{"formula": "Hf2ZrSe3Te3", "sg": "P31m", "xc": "r2SCAN", "remark": "doubtful: it includes the strain energy of another functional's geometry", "alloy formation enthalpy from the P3m1 parent compounds ZrSeTe and HfSeTe [meV atom⁻¹]": -0.053}